Simulation summary

| Compound | Space group | Case | Method | Result |
|---|---|---|---|---|
| Mg-Pt-Ga compound MgPt₄Ga₃ | R3̄m | at p = 8 GPa | PBEsol | mean atomic volume 14.3 A^3/atom |
| VTi₂Si₃C₆ | P3m1 | +1% uniaxial strain parallel to [112̄0] | PBEsol | N(E) within ~0.4 eV of E_F 0.310 states/eV per atom; total energy per atom referenced to zero strain 1.005 meV/atom; uniaxial tensile stress (negative in compression) 2.894 GPa |